Computed values

Calculations on L10 PtZn [P4/mmm] with DFT (PBE) yield a directionally averaged resistivity–mean free path product of 10.83 10⁻¹⁶ Ω m², a ρλ perpendicular to the c-axis of 12.93 10⁻¹⁶ Ω m², a (ρλ)_c of 8.175 10⁻¹⁶ Ω m², a Poisson's ratio from the Hill-averaged bulk and shear moduli of 0.337, a speed of sound (longitudinal, polycrystalline) of 4.204 km s⁻¹ and a polycrystalline shear wave velocity of 2.084 km s⁻¹. With PBE+U, we obtain for Tl2Ti7Cr2O19 [C2/m] a mean atomic volume of 13 Å³/atom. With DFT (PBEsol), we obtain for GeSiN2O [Cc] (Cc ordered phase, 71% dissimilar pairs) an energy relative to the P21 ordering of -1.196 meV atom⁻¹. Calculations on W2Ta3 [Fmmm] (under uniaxial strain of -1% in the [100] direction) with DFT (r2SCAN) yield a calculated energy band gap of 0.0 eV. With DFT (LDA), we obtain for SnReS3Se [P3m1] (external pressure of 1 GPa) a DOS at the Fermi level of 0.414 states/eV per atom, a near-E_F spin polarization of 81.29 % and a max. atomic spin moment m_s of 0.829 Bohr magnetons. Calculations on Ti4AlC2Sb [P-6m2] with DFT (PBE) (remark: doubtful: it includes the strain energy of another functional's geometry) yield a formation energy per atom of -0.7 eV/atom. Calculations on Sr2HfSnO6 [Fm-3m] (lattice fixed to that of Sr2TiSnO6) with DFT (PBE) yield a calculated energy band gap of 4.5 eV. With DFT (PBE), we obtain for L12 AlFe3 [Pm-3m] a net magnetization of 1.7 μB/atom. In experiments on AlFe3 (Fm-3m), the saturation moment per atom is 1.3 μB.